Calculated properties

## La₄SnSeS₂ (I4̄m2, tetragonal)
GGA-PBEsol results
B0: 71 GPa

## Lu₂ZrInO (P4/mmm, tetragonal)
GGA-PBEsol results
B0: 110 GPa